Simulation summary

Crystal & Case & Functional & Remark & Initial-state In 1s core-level binding energy shift relative to the In average in the defect-free film [eV] & ΔE$_{B}$(In 1s, initial state) with respect to the same site in the defect-free cell [eV] \\
\hline
non-crystalline InGaZnO$_{4}$ & In atom (bonded to 6 O; to 5 O without the defect; 2.60 Å from the defect) at interstitial H (charge +1; as a hydroxyl; nearest metals Zn at 2.5 Å, Ga at 2.5 Å, In at 2.6 Å, Zn at 2.6 Å and In at 2.9 Å) & r²SCAN & not checked against measurements; a learned potential made the glass; includes a lasting rearrangement of the glass; without the cell's charged background, about 0.2 eV higher per unit of positive charge; with the core hole its sign may differ & 0.14 & 0.08 \\